Computed values

- gaseous InH(NEtMe)⁻, singlet, anion of: (ethylmethylamido)hydridoindium: ωB97X-D3(BJ) Hirshfeld charge on In -0.19 e, q_Hirshfeld(terminal H on central In) -0.28 e, q_Hirshfeld(NEtMe) -0.53 e
- gaseous InClBr, name: bromochloroindium: ωB97X-D3(BJ) Hirshfeld charge on In 0.48 e, Hirshfeld charge on Cl -0.27 e, Hirshfeld charge on Br -0.22 e, integrated spin density on the In atom (Hirshfeld partitioning) 0.65, integrated spin density on the Cl atom (Hirshfeld partitioning) 0.15, integrated spin density on the Br atom (Hirshfeld partitioning) 0.19
- gaseous InEtCl⁻, singlet, anion of: chloro(ethyl)indium: ωB97X-D3(BJ) Hirshfeld charge on In -0.06 e, Hirshfeld (stockholder) charge of the coordinated ethyl group -0.43 e, Hirshfeld charge on Cl -0.51 e
- gaseous InHCl2, name: dichlorohydridoindium: ωB97X-D3(BJ) Hirshfeld charge on In 0.61 e, Hirshfeld charge on H -0.09 e, net charge on each Cl atom from Hirshfeld population analysis -0.26 e
- gaseous In(C5Me5)Me2⁻, doublet, rearranged, anion of: dimethyl(pentamethylcyclopentadienyl)indium: ωB97X-D3(BJ) Hirshfeld charge on In 0.25 e, integrated spin density on the In atom (Hirshfeld partitioning) 0.64
- gaseous InBr3(PMe3)⁺, doublet, in loosely held pieces, cation of: tribromo(trimethylphosphine)indium: ωB97X-D3(BJ) Hirshfeld charge on In 0.59 e, least positive bromine partial atomic charge (Hirshfeld) -0.14 e, most positive bromine Hirshfeld atomic charge -0.10 e, integrated spin density on the In atom (Hirshfeld partitioning) 0.01, lowest Hirshfeld atomic spin density among the Br atoms 0.00, maximum Hirshfeld spin population ρs(Br) 0.14
- gaseous In(SiMe3)Cl2⁻, doublet, anion of: dichloro(trimethylsilyl)indium: ωB97X-D3(BJ) Hirshfeld charge on In 0.10 e, Hirshfeld charge on the trimethylsilyl ligand -0.21 e, net charge on each Cl atom from Hirshfeld population analysis -0.45 e, integrated spin density on the In atom (Hirshfeld partitioning) 0.67, Hirshfeld spin population on the trimethylsilyl ligand 0.22, Hirshfeld spin population ρ_spin of each Cl 0.06
- gaseous InCl(OtBu)⁺, singlet, cation of: (tert-butoxo)chloroindium: ωB97X-D3(BJ) (remark: the ion is at best metastable) Hirshfeld charge on In 0.97 e, Hirshfeld charge on Cl -0.05 e, Hirshfeld charge of the tert-butoxy group 0.08 e
- gaseous InOF, name: fluorooxoindium: ωB97X-D3(BJ) Hirshfeld charge on In 0.83 e, Hirshfeld charge on O -0.51 e, Hirshfeld charge on F -0.32 e
- gaseous In(EtCp)Me, name: (ethylcyclopentadienyl)(methyl)indium: ωB97X-D3(BJ) Hirshfeld charge on In 0.35 e, Hirshfeld partial charge on the C5H4Et ligand -0.21 e, sum of Hirshfeld atomic charges over the CH3 ligand -0.14 e, integrated spin density on the In atom (Hirshfeld partitioning) 0.54, Hirshfeld spin population on the ethylcyclopentadienyl ligand 0.19, net Hirshfeld spin population (α − β) on Me 0.28
- gaseous InMe2(NCO), name: (isocyanato)dimethylindium: ωB97X-D3(BJ) Hirshfeld charge on In 0.72 e, Hirshfeld partial charge on each Me ligand -0.15 e, Hirshfeld charge on the isocyanato ligand -0.43 e
- gaseous In(NMe2)⁻, doublet, anion of: (dimethylamido)indium: ωB97X-D3(BJ) (remark: more diffuse functions might bind the anion more) Hirshfeld charge on In -0.45 e, Hirshfeld charge on the NMe2 ligand -0.55 e, integrated spin density on the In atom (Hirshfeld partitioning) 0.87, NMe2 Hirshfeld spin population 0.12
- gaseous InCl2(OEt), name: dichloro(ethoxo)indium: ωB97X-D3(BJ) Hirshfeld charge on In 0.72 e, least positive chlorine partial atomic charge (Hirshfeld) -0.24 e, most positive chlorine Hirshfeld atomic charge -0.23 e, Hirshfeld charge of the OEt ligand -0.25 e
- gaseous InFI⁺, singlet, cation of: fluoroiodoindium: ωB97X-D3(BJ) Hirshfeld charge on In 1.02 e, Hirshfeld charge on F -0.24 e, Hirshfeld charge on I 0.22 e
- gaseous InMe(OiPr)⁻, singlet, anion of: isopropoxo(methyl)indium: ωB97X-D3(BJ) Hirshfeld charge on In -0.05 e, sum of Hirshfeld atomic charges over the CH3 ligand -0.41 e, isopropoxide ligand charge (Hirshfeld) -0.54 e
- gaseous InMe2(NC4H8)⁺, doublet, cation of: dimethyl(pyrrolidino)indium: ωB97X-D3(BJ) Hirshfeld charge on In 0.74 e, Hirshfeld partial charge on each Me ligand -0.07 e, Hirshfeld charge on the pyrrolidino ligand 0.39 e, integrated spin density on the In atom (Hirshfeld partitioning) 0.03, spin population (Hirshfeld) of each Me ligand 0, Hirshfeld spin population on the pyrrolidino ligand 0.98
- gaseous InCpMe2⁺, doublet, cation of: (cyclopentadienyl)dimethylindium: ωB97X-D3(BJ) Hirshfeld charge on In 0.72 e, net Hirshfeld charge on the C₅H₅ ligand 0.37 e, Hirshfeld partial charge on each Me ligand -0.04 e, integrated spin density on the In atom (Hirshfeld partitioning) 0.02, Hirshfeld spin population ρs(Cp) 0.93, spin population (Hirshfeld) of each Me ligand 0.04
- gaseous In(CF3), name: (trifluoromethyl)indium: ωB97X-D3(BJ) Hirshfeld charge on In 0.38 e, q_Hirshfeld(CF3) -0.38 e
- gaseous InHI2⁻, doublet, anion of: hydridodiiodoindium: ωB97X-D3(BJ) Hirshfeld charge on In 0.04 e, Hirshfeld charge on H -0.19 e, net charge on each I atom from Hirshfeld population analysis -0.43 e, integrated spin density on the In atom (Hirshfeld partitioning) 0.67, integrated spin density on the H atom (Hirshfeld partitioning) 0.12, Hirshfeld spin population ρ_spin of each I 0.11
- gaseous InMe2Ph⁻, doublet, anion of: dimethyl(phenyl)indium: ωB97X-D3(BJ) Hirshfeld charge on In 0.15 e, Hirshfeld partial charge on each Me ligand -0.34 e, Hirshfeld charge on the phenyl ligand -0.46 e, integrated spin density on the In atom (Hirshfeld partitioning) 0.73, spin population (Hirshfeld) of each Me ligand 0.09, Hirshfeld spin population on the phenyl ligand 0.10
- gaseous In(hfac), name: (hexafluoroacetylacetonato)indium: ωB97X-D3(BJ) Hirshfeld charge on In 0.40 e, Hirshfeld charge on the hexafluoroacetylacetonato ligand -0.40 e
- gaseous InH(OMe)2⁺, doublet, rearranged, cation of: hydridodimethoxoindium: ωB97X-D3(BJ) Hirshfeld charge on In 0.92 e, integrated spin density on the In atom (Hirshfeld partitioning) 0.04
- gaseous InH2(OMe)⁻, doublet, anion of: dihydrido(methoxo)indium: ωB97X-D3(BJ) Hirshfeld charge on In -0.03 e, Hirshfeld atomic charge of each terminal H bound to the In centre -0.22 e, charge on the MeO ligand from Hirshfeld population analysis -0.52 e, integrated spin density on the In atom (Hirshfeld partitioning) 0.78, minimum Hirshfeld spin population ρs among H atoms bonded only to the central In 0.07, highest Hirshfeld spin population of any monatomic H ligand on the central In atom 0.08
- gaseous InCl(NEt2)⁺, singlet, cation of: chloro(diethylamido)indium: ωB97X-D3(BJ) (remark: the ion is at best metastable) Hirshfeld charge on In 0.83 e, Hirshfeld charge on Cl -0.09 e, net Hirshfeld charge on the diethylamide ligand 0.25 e
- gaseous InH(OH)⁺, singlet, cation of: hydrido(hydroxo)indium: ωB97X-D3(BJ) Hirshfeld charge on In 1.11 e, q_Hirshfeld(terminal H on central In) 0.02 e, hydroxo ligand Hirshfeld charge q(OH) -0.13 e
- gaseous InH(NH2)2⁻, doublet, anion of: diamidohydridoindium: ωB97X-D3(BJ) Hirshfeld charge on In 0.02 e, q_Hirshfeld(terminal H on central In) -0.22 e, Hirshfeld charge per amido ligand -0.40 e, integrated spin density on the In atom (Hirshfeld partitioning) 0.71, Hirshfeld spin on the terminal H bound directly to the central In 0.09, spin population on each amido ligand from Hirshfeld analysis 0.09
- gaseous In(iPr)2⁺, singlet, cation of: diisopropylindium: ωB97X-D3(BJ) Hirshfeld charge on In 0.83 e, Hirshfeld charge on each isopropyl ligand 0.09 e
- gaseous InH3(AsH3)⁻, doublet, anion of: (arsine)trihydridoindium: ωB97X-D3(BJ) Hirshfeld charge on In 0.02 e, Hirshfeld atomic charge of each terminal H bound to the In centre -0.22 e, Hirshfeld charge on the arsine ligand -0.36 e, integrated spin density on the In atom (Hirshfeld partitioning) 0.32, Hirshfeld spin density on each terminal H of the central In atom 0.02, Hirshfeld spin population on the arsine ligand 0.59
- gaseous InMeCl, name: chloro(methyl)indium: ωB97X-D3(BJ) Hirshfeld charge on In 0.44 e, sum of Hirshfeld atomic charges over the CH3 ligand -0.11 e, Hirshfeld charge on Cl -0.33 e, integrated spin density on the In atom (Hirshfeld partitioning) 0.65, net Hirshfeld spin population (α − β) on Me 0.27, integrated spin density on the Cl atom (Hirshfeld partitioning) 0.09
- gaseous In(OMe)3, name: trimethoxoindium: ωB97X-D3(BJ) Hirshfeld charge on In 0.81 e, Hirshfeld q(OMe) per ligand -0.27 e
- gaseous In(OAc)⁺, doublet, cation of: (acetato)indium: ωB97X-D3(BJ) Hirshfeld charge on In 1.01 e, Hirshfeld charge on the acetato ligand -0.01 e, integrated spin density on the In atom (Hirshfeld partitioning) 0.72, Hirshfeld spin population on the acetato ligand 0.28
- gaseous InHFCl⁺, doublet, cation of: chlorofluorohydridoindium: ωB97X-D3(BJ) Hirshfeld charge on In 0.96 e, Hirshfeld charge on H 0.01 e, Hirshfeld charge on F -0.27 e, Hirshfeld charge on Cl 0.29 e, integrated spin density on the In atom (Hirshfeld partitioning) 0.01, integrated spin density on the H atom (Hirshfeld partitioning) 0.00